Relaxed structures from a DFT study of these cases:
- tetrakis(dimethylamido)hafnium adsorbed on a full inhibitor layer of acetylacetone (enol) (bound by Hacac + OH* → C5H7O2* + H2O; 4.1 per nm²) on amorphous MoO3 with 4.1 OH per nm² (a model of molybdenum's native oxide)
- the reaction [C5H7O2]* + Hf(NMe2)4 → NMe2* + [C5H7O2]Hf(NMe2)3* (Hf(NMe2)4 = tetrakis(dimethylamido)hafnium) at a full inhibitor layer of acetylacetone (enol) (bound by Hacac + OH* → C5H7O2* + H2O; 4.1 per nm²) on amorphous MoO3 with 4.1 OH per nm² (a model of molybdenum's native oxide)
- the reaction Hf(NMe2)4 → Hf(NMe2)3* + NMe2* (Hf(NMe2)4 = tetrakis(dimethylamido)hafnium) at a full inhibitor layer of acetylacetone (enol) (bound by Hacac + OH* → C5H7O2* + H2O; 4.1 per nm²) on amorphous MoO3 with 4.1 OH per nm² (a model of molybdenum's native oxide)
- tetrakis(dimethylamido)hafnium adsorbed on a full inhibitor layer of acetylacetone (enol) (bound by Hacac + OH* → C5H7O2* + H2O; 4.1 per nm²), less one molecule per cell, on amorphous MoO3 with 4.1 OH per nm² (a model of molybdenum's native oxide)
- the reaction [C5H7O2]* + Hf(NMe2)4 → NMe2* + [C5H7O2]Hf(NMe2)3* (Hf(NMe2)4 = tetrakis(dimethylamido)hafnium) at a full inhibitor layer of acetylacetone (enol) (bound by Hacac + OH* → C5H7O2* + H2O; 4.1 per nm²), less one molecule per cell, on amorphous MoO3 with 4.1 OH per nm² (a model of molybdenum's native oxide)
- the reaction O-H* + Hf(NMe2)4 → O-Hf(NMe2)3* + HNMe2 (Hf(NMe2)4 = tetrakis(dimethylamido)hafnium) at a full inhibitor layer of acetylacetone (enol) (bound by Hacac + OH* → C5H7O2* + H2O; 4.1 per nm²), less one molecule per cell, on amorphous MoO3 with 4.1 OH per nm² (a model of molybdenum's native oxide)

They can include metastable forms and reference structures, such as a clean host or a free molecule. Learned potentials proposed many of the starting structures, and made any amorphous part.

A slab (C30H42Mo24O81), relaxed in r2SCAN+rVV10 with the first 43 atoms held:
177
Lattice="13 0 0 -6.5 11.2583 0 0 0 32.5" pbc="T T F"
O -2.151 4.494 6
O -0.95 9.185 7.229
O 8.567 1.091 7.396
Mo -2.117 4.834 7.626
O -1.539 6.527 7.747
O 6.435 5.624 7.984
O 9.152 5.327 8.115
O -0.499 4.087 8.322
O 10.257 3.019 8.43
O 5.813 8.746 8.506
O 2.169 2.164 8.592
O 3.189 4.625 8.637
Mo -1.074 8.255 8.609
O 0.763 7.199 8.722
Mo 8.963 1.84 8.828
O 2.924 8.847 8.979
O 7.749 3.328 9.081
Mo 7.602 5.463 9.164
O -2.623 8.65 9.317
O 4.824 2.537 9.488
Mo 2.947 3.269 9.6
O 0.022 9.267 9.84
O 9.829 0.616 9.915
O -0.38 1.605 9.937
O 7.693 7.056 9.885
Mo 1.635 8.255 9.87
Mo -0.291 3.282 9.985
O -5.095 9.765 10.029
O 7.378 1.193 10.089
Mo 6.277 8.704 10.109
O -2.503 11.09 10.23
Mo 6.331 2.698 10.397
O 1.331 3.843 10.587
O 6.424 4.612 10.554
O -1.199 6.78 10.633
O 5.244 7.024 10.683
O 5.21 9.742 10.908
Mo -3.538 9.984 10.949
O 9.081 5.018 10.977
O -1.529 3.874 11.064
O 2.178 7.141 11.236
O 3.85 4.557 11.278
O 2.118 9.838 11.312
O 3.032 2.099 11.446
Mo 9.005 0.253 11.641
O 9.157 2.427 11.626
Mo 4.909 5.768 11.913
O 5.954 2.444 12.047
O -2.681 8.625 12.024
Mo 9.703 4.02 12.235
Mo -1.525 7.195 12.263
O 7.402 8.326 12.375
O -4.125 10.91 12.356
O 10.283 0.195 12.722
O 0.711 2.039 12.801
O 0.093 7.699 12.8
O 7.511 0.562 12.853
O -2.141 5.662 12.902
O 6.154 5.219 13.036
Mo 2.627 1.645 13.052
O 3.903 6.684 13.114
Mo 2.005 7.1 13.219
O 4.438 0.809 13.532
O 11.182 3.016 13.511
O 8.604 4.191 13.58
Mo 6.166 1.193 13.942
O 1.494 5.653 13.924
O 3.049 2.957 14.021
Mo 7.417 8.173 14.103
Mo -0.433 2.262 14.246
O 2.135 8.318 14.391
O 6.396 2.86 14.603
O 7.854 6.509 14.625
O 5.838 8.434 14.613
O -1.922 7.624 14.662
O 1.386 0.767 14.763
Mo 7.02 4.719 14.964
O -4.432 9.373 15.053
O 0.259 3.409 15.244
O 6.421 0.249 15.317
O 11.698 1.021 15.416
O 5.603 5.297 15.704
O -1.978 5.195 15.865
H 2.506 5.846 16.147
Mo -4.492 10.946 16.053
O 3.592 0.223 16.197
Mo -1.744 6.83 16.188
O 8.005 4.343 16.297
O 0.218 6.681 16.3
H 3.289 7.392 16.549
O 6.51 10.217 16.53
O 3.791 10.144 16.585
H 5.925 1.965 16.837
C 2.509 6.687 16.837
O -3.553 7.191 16.943
C 1.173 7.358 16.851
Mo 5.074 11.167 16.888
O 1.127 1.241 17.221
H 5.214 3.563 17.2
O -1.343 8.764 17.156
C 0.993 8.588 17.45
H 7.134 8.175 17.474
C 5.632 2.648 17.627
H 6.934 6.424 17.558
C -0.244 9.246 17.553
O 10.566 1.467 17.812
H 0.956 3.696 17.794
H 2.73 6.317 17.845
H 1.872 9.119 17.78
H -1.193 11.106 17.944
H 0.589 11.18 17.931
O -4.281 10.238 17.99
C 8.865 7.098 18.086
C 7.39 7.287 18.055
H 4.849 8.347 18.133
H 4.845 2.177 18.225
C -0.277 10.587 18.218
C 1.633 1.738 18.288
O 7.857 2.272 18.335
O -1.362 6.379 18.344
O 9.987 4.032 18.423
C 6.781 2.979 18.499
C 1.111 3.077 18.68
O 5.456 10.881 18.875
Mo 9.696 2.484 18.972
H 3.481 9.044 18.966
C -3.837 10.916 18.983
C 2.541 1.041 19.088
H 6.987 7.382 19.062
C 4.505 8.691 19.11
H 0.137 2.931 19.159
C -2.122 6.462 19.338
C -3.479 6.824 19.273
H -0.24 10.454 19.306
H 1.77 3.57 19.394
C 6.662 3.927 19.508
H 5.745 4.497 19.55
C 5.347 9.818 19.619
H -2.477 9.457 19.688
H 4.496 7.85 19.802
H 2.89 1.514 19.994
O 9.182 0.675 20.09
C -3.245 10.116 20.093
H 8.936 6.823 20.182
O 11.089 2.557 20.39
H -4.025 9.473 20.508
O 8.648 3.349 20.641
C 7.568 4.017 20.566
H -1.236 5.036 20.617
C -1.517 6.091 20.663
H -0.603 6.668 20.816
C 5.937 9.703 20.861
H -2.843 10.754 20.878
H 2.357 9.562 21.042
O 0.491 0.552 21.159
C 9.488 0.321 21.262
H 5.775 8.76 21.37
H -2.2 6.245 21.498
C 11.173 2.072 21.591
H 6.402 5.529 21.574
C 6.744 10.671 21.552
C 7.252 4.874 21.755
C 2.308 10.354 21.791
H 0.078 2.944 21.908
H 1.25 10.581 21.945
H 8.13 5.465 22.018
C 10.406 1.026 22.062
C -0.844 2.776 22.463
H 7.03 4.229 22.609
H -1.265 3.748 22.74
H 2.742 10.008 22.727
H -5.299 9.206 22.855
C -5.712 10.216 22.9
H 10.593 0.675 23.067
H -4.951 10.914 23.242
H -0.625 2.206 23.363
H 6.474 10.195 23.632

A slab (C25H36Mo24O80), relaxed in r2SCAN+rVV10 with the first 43 atoms held:
165
Lattice="13 0 0 -6.5 11.2583 0 0 0 30" pbc="T T F"
O -2.151 4.494 6
O -0.95 9.185 7.229
O 8.567 1.091 7.396
Mo -2.117 4.834 7.626
O -1.539 6.527 7.747
O 6.435 5.624 7.984
O 9.152 5.327 8.115
O -0.499 4.087 8.322
O 10.257 3.019 8.43
O 5.813 8.746 8.506
O 2.169 2.164 8.592
O 3.189 4.625 8.637
Mo -1.074 8.255 8.609
O 0.763 7.199 8.722
Mo 8.963 1.84 8.828
O 2.924 8.847 8.979
O 7.749 3.328 9.081
Mo 7.602 5.463 9.164
O -2.623 8.65 9.317
O 4.824 2.537 9.488
Mo 2.947 3.269 9.6
O 0.022 9.267 9.84
O 9.829 0.616 9.915
O -0.38 1.605 9.937
O 7.693 7.056 9.885
Mo 1.635 8.255 9.87
Mo -0.291 3.282 9.985
O -5.095 9.765 10.029
O 7.378 1.193 10.089
Mo 6.277 8.704 10.109
O -2.503 11.09 10.23
Mo 6.331 2.698 10.397
O 1.331 3.843 10.587
O 6.424 4.612 10.554
O -1.199 6.78 10.633
O 5.244 7.024 10.683
O 5.21 9.742 10.908
Mo -3.538 9.984 10.949
O 9.081 5.018 10.977
O -1.529 3.874 11.064
O 2.178 7.141 11.236
O 3.85 4.557 11.278
O 2.118 9.838 11.312
O 3.023 2.077 11.435
Mo 9.009 0.253 11.633
O 9.155 2.431 11.621
Mo 4.904 5.771 11.916
O 5.955 2.441 12.049
O -2.668 8.628 12.043
Mo 9.697 4.023 12.236
Mo -1.521 7.2 12.261
O 7.446 8.313 12.348
O -4.115 10.908 12.345
O 10.288 0.202 12.712
O 0.098 7.708 12.799
O 7.518 0.568 12.855
O 0.72 1.987 12.874
O -2.163 5.683 12.912
O 6.15 5.223 13.036
Mo 2.69 1.678 13.076
O 3.895 6.681 13.119
Mo 1.995 7.093 13.227
O 11.147 3.054 13.524
O 4.441 0.84 13.579
O 8.589 4.192 13.576
O 3.07 3.071 13.941
O 1.473 5.644 13.921
Mo 6.196 1.204 13.958
Mo 7.473 8.18 14.077
Mo -0.475 2.268 14.238
O 2.128 8.294 14.415
O 6.421 2.862 14.615
O 7.863 6.51 14.622
O 5.904 8.498 14.587
O -1.854 7.612 14.743
O 1.706 0.724 14.773
Mo 7.031 4.737 14.966
O -4.319 9.318 15.027
O 6.464 0.258 15.327
O 11.781 0.888 15.285
O 0.227 3.352 15.303
O 5.596 5.29 15.692
O -1.962 5.179 15.922
H 2.575 5.865 16.113
Mo -4.314 10.872 16.061
O 3.8 0.003 16.31
O 8.004 4.364 16.309
Mo -1.706 6.807 16.261
O 0.258 6.628 16.401
O 6.695 10.221 16.503
H 3.349 7.37 16.675
O 3.98 9.912 16.652
Mo 5.182 11.065 16.817
H 5.789 1.975 16.884
C 2.564 6.641 16.875
C 1.226 7.306 16.927
O -3.536 7.195 16.977
O 1.417 1.279 17.176
H 5.234 3.635 17.229
O -1.278 8.702 17.28
H 7.118 8.112 17.385
C 1.064 8.535 17.536
O 10.442 1.325 17.569
H 6.907 6.375 17.568
C 5.567 2.691 17.67
H 1.557 3.767 17.694
C -0.174 9.189 17.658
H 2.762 6.177 17.848
H 1.955 9.058 17.856
C 7.362 7.262 18.021
H 0.636 11.14 17.963
C 8.838 7.054 18.093
O -4.25 10.197 18.08
H -1.138 11.038 18.078
O 7.81 2.223 18.242
C 1.824 1.746 18.283
H 4.749 2.304 18.284
C -0.201 10.538 18.31
O 10.026 3.89 18.36
O -1.395 6.3 18.432
C 6.757 2.926 18.521
C 1.398 3.147 18.578
O 5.668 11.157 18.701
Mo 9.678 2.32 18.805
H 0.318 3.155 18.762
H 6.519 10.714 18.812
H 6.931 7.407 19.013
C -3.808 10.862 19.081
C 2.576 0.989 19.198
C -3.554 6.708 19.286
H 1.91 3.562 19.446
C -2.201 6.331 19.391
H -0.093 10.426 19.394
C 6.71 3.789 19.608
H 5.806 4.365 19.747
H -2.451 9.394 19.763
O 9.14 0.509 19.876
H 2.943 1.464 20.097
O 11.196 2.252 20.115
H 8.827 6.659 20.172
C -3.216 10.046 20.186
H 2.438 9.233 20.442
O 8.756 3.125 20.584
C 7.683 3.804 20.613
H -3.985 9.391 20.604
C -1.685 5.867 20.727
H -1.888 4.794 20.813
H -0.607 6.018 20.777
C 3.144 11.184 20.871
H 0.616 1.573 21.041
H -2.798 10.672 20.973
C 11.514 1.488 21.106
C 2.485 9.909 21.299
C 10.777 0.409 21.551
H -2.18 6.375 21.556
H 1.453 10.121 21.588
C -0.182 1.844 21.74
H 6.626 5.297 21.761
H -0.125 2.923 21.895
C 7.448 4.593 21.867
H 8.364 5.12 22.137
H 3.003 9.427 22.125
H 4.654 11.109 22.395
H -0.027 1.317 22.679
H 7.222 3.902 22.683
